Calculated properties

Formula & Symmetry & Case & experiment & Functional & Remark & Result \\
\hline
C54 TiSi2 & Fddd & (100) surface, 4.8 Å film & - & PW91 & doubtful: it includes the strain energy of another functional's geometry & surface energy 1.9 J/m² \\
KLiTe & #129 & +1.5% biaxial strain in the (001) plane & - & LDA (VWN) & - & calculated widest gap near the Fermi level 2.330 eV; calculated gap between filled and empty levels 2.330 eV \\
orthorhombic tridymite (SiO2) & C2221 & (110) surface, 13.0 Å film & SiO2 (amorphous): electron affinity = 0.9 eV (300 K, approximate) & HSE06@PBE & - & electron affinity 4.1 eV \\
ordered AlTe$_{0.5}$Se$_{0.5}$ & - & 2D sheet & - & DFT (PBE) & doubtful & electron affinity 3.6 eV \\
trinickel tetrasulfide & #227 & neutral sulfur self-interstitial (S$_{\mathrm{i}}$), 28-atom host supercell, S-rich regime & - & DFT-LDA & doubtful: it includes the strain energy of another functional's geometry & defect formation energy 1.4 eV \\
wurtzite boron nitride(10$\bar{1}$0) surface & - & thickness t = 13.2 Å & - & PET-OMAD-S (machine-learned potential) & - & surface energy 2.3 J/m² \\
PdNiSi$_{2}$ & #31 & - & - & DFT (PBE) & - & density of states within about 0.2 eV of the Fermi level 0.265 states/eV per atom \\
WGeSi & #107 & - & - & DFT (PBEsol) & - & elastic constant C13 103.1 GPa; elastic constant C33 455.8 GPa; elastic constant C44 177.7 GPa \\
CdPb$_{3}$O$_{4}$ & #99 & - & - & HSE06@PBE & - & calculated smallest direct gap 2.562 eV \\
SrZnPF & P4/nmm & (100) surface, 8.1 Å film & - & DFT (PBE) & - & ionization potential 3.9 eV \\
CoNiSi4 & R-3m & (11-20) surface, 5.7 Å film & - & SevenNet-0 (machine-learned potential) & - & surface energy 1.0 J/m² \\
calcium carbide & #63 & - & CaC2 (I4/mmm): formation enthalpy = -62.7 kJ/mol (298 K) & SevenNet-l3i5 (machine-learned potential) & - & energy of formation -0.1 eV per atom \\
Pb2HfTiO6 & I4/m & - & - & DFT-LDA & - & calculated band gap 2.2 eV \\
CuPt-ordered InGaP2 & R3m & (11-20) surface, 4.1 Å film & - & HSE06@PBE & - & ionization potential 6.0 eV \\
ordered Si$_{0.5}$Sn$_{0.5}$ & #44 & - & - & PET-OMat-S (machine-learned potential) & - & energy of formation 0.2 eV per atom \\
gold(001) surface & #229 & thickness t = 5.0 Å & - & DFT (PBE) & - & mean distance to the nearest neighbour 2.840 Å; distance between the film's outermost nuclei 3.197 Å; shortest distance between two atoms 2.840 Å \\